Calculated properties

At the PBEsol level, a nanosheet of S4 Sn1 Zr1 shows a CBM depth below vacuum of 5.28 eV.
At the r2SCAN0 level, ordered ScIn$_{0.5}$Ga$_{0.5}$O$_{3}$ in P-3m1 ((0001) plane strained biaxially by +2%, remaining dimensions unchanged) shows a calculated direct gap E$_{g}$,dir of 4.473 eV.
At the PBE level, Ta1 W5 in Cmmm (at 3 GPa) shows an electronic density of states near the Fermi level (within about 0.2 eV) of 0.410 states/eV per atom.
At the HSE06 level, Cl1 Cu1 Ga1 P1 in R3m shows a calculated direct gap E$_{g}$,dir of 2.551 eV.